Computed values

According to DFT (r2SCAN), Ru5TaSi4 (P4/mmm, #123) has a volume of 13.0 Å³/atom.